{"formula": "NbSe₂Cl₂", "sg": "P1̄, #2", "case": "two-dimensional (2D) nanosheet, 2 layers thick", "xc": "rev-vdW-DF2", "remark": "doubtful", "electron effective mass m* [m_e]": 3.27}